First-principles data

## BaZrN2 (space group P4/nmm)
r2SCAN+SOC results
undoped carriers of each sign (900 K): 1.7e+16 per cm³

## K2PaSe3 (space group C2/m), T/K = 300
r2SCAN+rVV10 results
lattice thermal conductivity within one 100 nm grain (a): 1.8 W/(m K)
lattice thermal conductivity within one 100 nm grain (b): 1.5 W/(m K)
lattice thermal conductivity within one 100 nm grain (c): 1.0 W/(m K)

## SrCrAsO6 (space group P312), T/K = 600
r2SCAN+U results
frequency below which heat is carried in 100 nm grains (50%): 74 cm-1
frequency below which heat is carried in 100 nm grains (90%): 239 cm-1

## CaAl2As2O7 (space group R32)
r²SCAN results
highest polar longitudinal frequency: 1081 cm-1